Task: estimate the DFT-r2SCAN result for an O atom (bonded to 1 Ga and 2 Zn; 3.72 Å from the defect) at interstitial H (charge -1; as H on metal; nearest metals Ga at 1.5 Å, Zn at 2.1 Å, Ga at 2.7 Å, Zn at 2.9 Å and Ga at 3.1 Å) in gallium zinc oxide (amorphous, 1 Ga per 1 Zn) (remark: such values missed their lab check; a learned potential made the glass; usually not the lowest form at this charge).
Answer: quadrupole coupling C_Q of ¹⁷O 5.02 MHz and field-gradient asymmetry η 0.09

Task: estimate the DFT-r2SCAN result for an In atom (bonded to 5 O; to 4 O without the defect; 2.66 Å from the defect) at interstitial H (charge -1; as a hydroxyl; nearest metals Zn at 2.5 Å, In at 2.7 Å, In at 2.8 Å, In at 3.0 Å and Zn at 3.1 Å) in amorphous multicomponent oxide with In, Ga and Zn cations in a mole ratio of 2:1:2 (remark: not checked against measurements; a learned potential made the glass; metals trap two of the electrons, and in HSE06 such forms are almost never as stable as charge +1; includes a lasting rearrangement of the glass; without the cell's charged background, about 0.2 eV higher per unit of positive charge; with the core hole its sign may differ).
Answer: initial-state In 1s binding-energy shift (relative to its element's mean in the defect-free film) -0.25 eV and initial-state In 1s binding-energy shift (relative to the same atom without the defect) -0.41 eV